compound  system  theory  remark  result
hydroxylated monoclinic HfO2(-111), with 2.3 terminal OH and 2.3 bridging OH per nm²  C atom (in C2F3O2; bonded to 3 F and C) of reacted CF3COOH (split into C2F3O2 (on Hf) and H (on O)), coverage 0.76 per nm²  r2SCAN on r2SCAN+rVV10 geometries  other products may be lower  ground-state QTAIM charge of C 1.88 e; Bader atomic charge q(C) in the core-hole final state, hole charge counted 0.94 e; adsorbate Bader electron gain in the core-hole state (overstates charge transfer) 0.14
O-precovered Ru(0001) (0.25 ML, hcp sites, 2×2)  C atom (bonded to H and 2 C, and to Ru of the surface; one of 4 alike) of intact adsorbed benzaldehyde, coverage = 0.99/nm2  r2SCAN on r2SCAN+rVV10 geometries  a bond of the surface opens  ground-state QTAIM charge of C -0.11 e; Bader atomic charge q(C) in the core-hole final state, hole charge counted -1.21 e; adsorbate Bader electron gain in the core-hole state (overstates charge transfer) 0.87; spread of the C 1s initial-state shifts across like atoms (highest minus lowest) 0.64 eV
OH-terminated α-cristobalite SiO2(101) bearing 4.9 single Si–OH groups per square nanometer  C atom (in a molecule with no bond to the surface; bonded to H and 2 C) of intact adsorbed acetylacetone (enol), coverage = 0.61/nm2  r2SCAN on r2SCAN+rVV10 geometries  -  ground-state QTAIM charge of C 0.13 e; Bader atomic charge q(C) in the core-hole final state, hole charge counted -1.27 e; adsorbate Bader electron gain in the core-hole state (overstates charge transfer) 0.08
uncovered (110) face of molybdenum  C atom (in C11H13Hf; bonded to 2 C and Hf, and to 2 Mo of the surface) of reacted HfCp2Me2 (split into C11H13Hf (on Mo) and CH3 (on Mo)), coverage = 0.89/nm2  r2SCAN on r2SCAN+rVV10 geometries  other products may be lower  ground-state QTAIM charge of C -0.47 e; Bader atomic charge q(C) in the core-hole final state, hole charge counted -1.26 e; adsorbate Bader electron gain in the core-hole state (overstates charge transfer) 0.78
bare Ir(111)  C atom (bonded to 3 H and N; one of 6 alike) of intact adsorbed HfCp(NMe2)3, coverage 0.98 per nm²  r2SCAN on r2SCAN+rVV10 geometries  -  ground-state QTAIM charge of C 0.29 e; Bader atomic charge q(C) in the core-hole final state, hole charge counted -0.80 e; adsorbate Bader electron gain in the core-hole state (overstates charge transfer) 0.58
amorphous Al2O3 with 7.2 OH per nm²  C atom (in a molecule with no bond to the surface; bonded to 3 H and Si; C-Si 1.86 Å; one of 2 alike) of intact adsorbed SiMe3Cl, coverage 0.90 per nm²  r2SCAN on r2SCAN+rVV10 geometries  one small patch, and a learned potential made the glass; the surface is metastable, as it has a lower form; at best metastable, as a reacted form is lower  ground-state QTAIM charge of C -0.73 e; Bader atomic charge q(C) in the core-hole final state, hole charge counted -1.40 e; adsorbate Bader electron gain in the core-hole state (overstates charge transfer) 0.05
clean Si(100)-p(2×2) with buckled dimers  C atom (bonded to 3 H and Si; one of 3 alike) of intact adsorbed SiMe3(OH), coverage = 0.85/nm2  r2SCAN on r2SCAN+rVV10 geometries  at best metastable, as a reacted form is lower  ground-state QTAIM charge of C -0.81 e; Bader atomic charge q(C) in the core-hole final state, hole charge counted -1.46 e; adsorbate Bader electron gain in the core-hole state (overstates charge transfer) 0.13; spread of the C 1s initial-state shifts across like atoms (highest minus lowest) 0.36 eV
uncovered (110) face of tungsten  C atom (in C2H6Al; bonded to 3 H and Al, and to W of the surface) of the adsorbed product of the step AlMe3 → AlMe2* + Me*, coverage = 0.88/nm2  r2SCAN on r2SCAN+rVV10 geometries  the product may have lower forms  ground-state QTAIM charge of C -0.73 e; Bader atomic charge q(C) in the core-hole final state, hole charge counted -1.39 e; adsorbate Bader electron gain in the core-hole state (overstates charge transfer) 0.61